Calculated properties

crystal & space group & case & theory & result \\
\hline
Y$_{2}$Mg$_{4}$C$_{3}$Se & P-3m1 & - & r²SCAN & net moment 0.0 μB/atom \\
YRhW$_{3}$O$_{12}$ & R-3 & start: HSE06 & G0W0@HSE06 & least direct gap by G0W0 from HSE06 5.00 eV; excess of the least direct gap over the band gap by G0W0 from HSE06 0.02 eV \\
NiIr2O5 & Cmcm & - & r2SCAN+U & calculated band gap 0.2 eV \\
TlNdTe$_{2}$(10-14) slab & R-3m & - & r2SCAN+rVV10 & surface energy 0.4 J/m2 \\